[r²SCAN+rVV10] CaAg2Al3 (P6/mmm): density = 4.91 g cm⁻³, ΔE vs. competing phases = -29 meV per atom, cohesive energy Ec = 3.59 eV/atom, D(EF) = 0.25 per eV per atom
[HSE] tetragonal Br2 Ge1 (#136): calculated min. direct gap = 2.61 eV, calculated band gap with SOC = 2.00 eV, density = 4.18 g cm⁻³, ΔE vs. competing phases = 83 meV per atom
[r²SCAN] tetragonal Ag3 Au1 Be2 Se8 Si2 (#81): density = 5.72 g cm⁻³, ΔE vs. competing phases = 49 meV per atom, cohesive energy Ec = 3.51 eV/atom
[r²SCAN] monoclinic Ag1 Al3 Cs2 Te6 (#15), temperature: 300: lattice thermal conductivity along the most conductive direction at 300 K (BTE, r2SCAN) = 0.59 W/mK, isotopically pure average lattice thermal conductivity at 300 K (r2SCAN, BTE) = 0.47 W/mK, four-phonon scattering rate of heat-carrying phonons normalized to their total rate at 300 K (Boltzmann equation, r2SCAN functional) = 16.5 %, cutoff MFP giving half of the total lattice thermal conductivity at 300 K by the BTE with the r2SCAN meta-GGA = 24.8 nm, κL along a at 300 K (BTE, r2SCAN) = 0.59 W/mK, lattice contribution to the thermal conductivity along b at 300 K (Boltzmann transport, r2SCAN meta-GGA) = 0.57 W/mK
[r²SCAN] orthorhombic La1 O6 Sc2 Tm1 (#26): bulk elastic modulus = 173 GPa
[r²SCAN+rVV10] tetragonal F4 Pb1(001) surface (#139): surface formation energy = 0.24 J m⁻²
[HSE] orthorhombic F3 In1 N1 Ta1 (#36): ε_inf = 3.71, lowest optical phonon frequency at Γ = 14 1/cm, maximum phonon frequency ω_max at Γ (with NAC) = 786 1/cm
[r²SCAN] tetragonal As1 Mn1 Ni1(110) surface (#129): surface formation energy = 1.14 J m⁻²